Simulation summary

## CdZn3S3Se [Cm, No. 8], neutral S vacancy defect (Vac_S) (site 3 of 3), biaxial ε∥ = +1.6%, (001) plane in the ordered lattice's basis, cell size 32 atoms, μi at pure-element values
DFT-PBE results
formation enthalpy: 3.1 eV

## NbWCN [Pmm2], neutral C-on-N antisite, 32-atom cell, from the pure elements
DFT-PBE results
remark: doubtful: it includes the strain energy of another functional's geometry
formation enthalpy: 1.5 eV